Computed values

Calculations on GaScMgO4 (R3m) with PBEsol yield an a of 3.299 Å, a lattice constant c of 25.05 Å, a mass per unit volume of 4.283 g cm⁻³, a mean nearest-neighbour distance of 1.971 Å, a minimum first-shell distance around Ga of 1.906 Å and a maximum distance from Ga to its first-shell neighbors of 1.969 Å.